Q: What does HISS give for the (11-20) surface of Fe2Co3Pd3 (P3m1) (6.6 Å film)?
A: The theoretical band gap is 0.0 eV.

Q: What does HSE06 give for a neutral iodine interstitial ($\mathrm{I_{i}}$) in TlCaTeI (R3m, #160) (28-site supercell)?
A: The theoretical widest gap near the Fermi level is 2.436 eV and the theoretical gap between filled and empty levels is 0.000 eV.

Task: estimate the r²SCAN result for the (11-20) surface of α-Ga2O3 (R-3c) (10.0 Å film).
Answer: ionization potential 7.4 eV

Q: What does r²SCAN give for Ca2RhAl (R3m) (remark: doubtful)?
A: The mean Fermi velocity is 4.604 10⁵ m/s.

Q: What does GAM give for a neutral barium vacancy (VBa) (site 1 of 2) in ordered Ba$_{0.75}$Ca$_{0.25}$F$_2$ (I4/mmm, #139) (24-site supercell)?
A: The net spin moment of the cell is 2 μB and the largest spin moment on one atom is 0.154 μB.

Q: What does PBEsol give for Sc4ZrCu5 (P4/mmm)?
A: The volume is 17 Å³ per atom.

Q: What does r²SCAN give for HfSi2C3 (Imm2)?
A: The formation energy is -0.2 eV per atom.

Task: estimate the MS0 result for a sheet of ordered NiSe$_{1.5}$S$_{0.5}$ (C2/m, #12) (2 monolayers).
Answer: density of states within about 0.2 eV of the Fermi level 0.449 states/eV per atom

Q: What does r²SCAN give for a neutral C vacancy (next to 4 Nb and 2 Ta) in TiNb2TaC4 (P4/mmm) (32-atom cell)?
A: The mean outward shift of the defect site's first shell of neighbours is 0.108 Å and the largest shift of a host atom is 0.117 Å.

Q: What does PBEsol give for the (100) surface plane of Rh$_2$KP$_2$ (I4/mmm, #139) (d$_{slab}$ = 7.8 Å)?
A: The surface energy is 1.2 J/m².

Task: estimate the r2SCAN+rVV10 result for NbCoAl5 (P4/mmm).
Answer: density of states within about 0.4 eV of the Fermi level 0.449 states/eV per atom

Q: What does r²SCAN give for the (11-20) surface of YTlGeBr6 (P312) (14.4 Å film)?
A: The surface energy is 0.2 J/m².

Task: estimate the r²SCAN result for Zn$_4$SiGeO$_8$ (I$\bar{4}$, #82).
Answer: formation energy -2.0 eV per atom

Q: What does vdW-DF give for the (001) surface of W2P3 (C2/m) (7.6 Å film) (remark: doubtful: it includes the strain energy of another functional's geometry)?
A: The surface energy is 1.6 J/m².

Q: What does PBEsol give for the (11$\bar{2}$0) surface plane of Cu$_2$AgCo$_3$ (P3m1, #156) (d$_{slab}$ = 5.1 Å)?
A: The net magnetic moment is 0.9 μB per atom.

Q: What does PBE0 give for a neutral oxygen vacancy (VO) (site 4 of 4) in Ti$_2$Mg$_2$CaO$_7$ (Imm2, #44) (24-site supercell)?
A: The theoretical gap between filled and empty levels is 0.000 eV, the net spin moment of the cell is 2 μB and the largest spin moment on one atom is 0.697 μB.

Q: What does rev-vdW-DF2 give for neutral tantalum on the niobium site (TaNb) in NbTa$_2$Sb (P4$_2$/mmc, #131) (32-site supercell)?
A: The density of states within about 0.4 eV of the Fermi level is 0.579 states/eV per atom.

Task: estimate the PBEsol result for a neutral silicon vacancy (VSi) (site 1 of 2) in ordered Ge$_{0.6}$Si$_{0.4}$ (I$\bar{4}$m2, #119) (Ge-rich environment, 30 atoms per supercell).
Answer: formation energy 2.6 eV

Task: estimate the r2SCAN+rVV10 result for gold on the silicon site (AuSi) (site 3 of 3) in HP2-silicon(IV) sulfide (sublattice concentration 1/12).
Answer: net spin moment of the cell 1 μB and largest spin moment on one atom 0.208 μB

Q: What does r²SCAN give for the (001) surface of YRuSn2 (Cmcm) (3.7 Å film)?
A: The surface energy is 1.3 J/m².

Task: estimate the HSE06 result for the (001) surface plane of CoMn$_2$ (I4$_1$/amd, #141) (d$_{slab}$ = 5.2 Å) (remark: not the ground state).
Answer: density of states within about 0.2 eV of the Fermi level 0.249 states/eV per atom, spin polarisation near the Fermi level -31.39 % and largest spin moment on one atom 4.000 μB

Q: What does HSE06 give for the (10$\bar{1}$0) surface plane of GaIr$_3$Sc$_2$ (P$\bar{3}$m1, #164) (d$_{slab}$ = 3.8 Å) (remark: doubtful)?
A: The theoretical smallest direct gap is 0.364 eV.

Q: What does r²SCAN give for LiNa$_3$C$_4$N$_4$ (Pm, #6) (remark: doubtful)?
A: The mean electron effective mass is 2.13 electron masses.

Q: What does N12 give for the (100) surface plane of Pt$_3$Fe (I4/mmm, #139) (d$_{slab}$ = 3.9 Å)?
A: The theoretical band gap is 0.0 eV.

Task: estimate the r²SCAN result for the (110) surface plane of AlZnCa$_4$ (P4/mmm, #123) (d$_{slab}$ = 10.4 Å).
Answer: mean distance to the nearest neighbour 3.086 Å, distance between the film's outermost nuclei 7.992 Å and shortest distance between two atoms 3.030 Å

Task: estimate the r²SCAN result for the (100) surface plane of Zn$_3$Hg$_2$S$_2$Te$_3$ (Imm2, #44) (d$_{slab}$ = 8.4 Å).
Answer: surface energy 0.2 J/m²

Task: estimate the r²SCAN result for the (100) surface plane of Rh$_2$SrSiAs (I4mm, #107) (d$_{slab}$ = 8.2 Å).
Answer: surface energy 1.2 J/m²

Q: What does PBEsol+DMFT give for RhFeBaAs$_2$ (I$\bar{4}$m2, #119)?
A: The largest lasting moment of a d shell in the paramagnet is 0.461 μB and the largest instantaneous moment of a d shell is 1.886 μB.

Task: estimate the r²SCAN result for the (110) surface plane of Pt$_5$Fe$_4$ (I4/mmm, #139) (d$_{slab}$ = 11.4 Å).
Answer: net magnetic moment 1.7 μB per atom

Q: What does WC give for magnesium on the cadmium site (MgCd) in Hg$_2$CdSTe$_2$ (Cm, #8) (sublattice concentration 1/6) (remark: doubtful: it includes the strain energy of another functional's geometry)?
A: The substitution energy is -1.3 eV.

Q: What does r²SCAN give for a neutral N interstitial in Pd6CuGa (P4/mmm) (32-atom cell) (remark: doubtful: the cells may differ in a second way, such as a distortion that only some of them made, so their differences needn't come from the stated change)?
A: The density of states within about 0.4 eV of the Fermi level is 0.797 states/eV per atom.

Q: What does LDA give for the (001) surface of NpSe (Fm-3m) (11.4 Å film)?
A: The net magnetic moment is 2.1 μB per atom.